DFT results

The (110) surface of TaIrZn2 in F-43m (10.9 Å film) was studied in r2SCAN+SOC, where its surface energy per unit area equals 2.02 J/m2.

The (100) surface of Hf2Rh2Au in P4/mbm (11.0 Å film) was studied in optB88-vdW (remark: doubtful: it includes the strain energy of another functional's geometry), where its surface energy per unit area equals 2.00 J/m2.

Hf₂S(11-20) in P-3m1 (10.3 Å film) was studied in r2SCAN meta-GGA, where its surface energy per unit area equals 1.90 J/m2.

Li₄BaBi₂(10-10) in R-3m (5.6 Å film) was studied in HSE12 (remark: doubtful: it includes the strain energy of another functional's geometry), where its surface energy per unit area equals 0.56 J/m2.